DFT results

| compound | system | functional | remark | ¹⁷O quadrupole coupling constant (C_Q) [MHz] | quadrupole asymmetry parameter η |
|---|---|---|---|---|---|
| amorphous InGaZnO4 of low density (4.75 g/cm³) | O atom (bonded to 2 In and 2 Zn at 1.99 to 2.20 Å), defect-free, quenched sample 5 | r²SCAN | such values missed their lab check; a learned potential made the glass | -2.57 | 0.88 |